DFT results

formula  space group  theory  E_above_hull [meV per atom]  cohesive energy E$_{c}$ [eV per atom]  mass per unit volume [g/cm3]
Cu1 Na1 S3 Zr1  Cmcm  r2SCAN meta-GGA  0.0  4.67  3.87